Compound & Symmetry & measured & Theory & Shear modulus (isotropic average) [GPa] & Isotropic Young's modulus [GPa] & Isotropic Poisson's ratio & c11 [GPa] & c12 [GPa] & c13 [GPa] \\
\hline
NdB6 & Pm-3m & C11 469 GPa (single crystal, 200 K, ultrasonic), C12 73 GPa (single crystal, 200 K, ultrasonic) & SCAN & 118 & 292 & 0.236 & 492 & 29.9 & 29.9 \\